Within GGA-PBEsol, the band of the bend of OH bonded to Hf and Si (one mode per cell) at the reacting site after the step Hf-O-H* + SiMe3(NMe2) → Hf-O-SiMe3* + HNMe2 (earlier: HfCl4 binds at O-H and loses Cl as HCl, then H2O replaces the grafted group's Cl with OH, releasing HCl (three times)) on α-cristobalite SiO2(101) with 4.9 single silanols per nm² (1.6 nm² cell) (remark: not checked against measurements; another conformer than in r2SCAN+rVV10; a dipole slope is far from the other methods'; the product may have lower forms) is found to have an out-of-plane IR intensity per cell of 22 km/mol.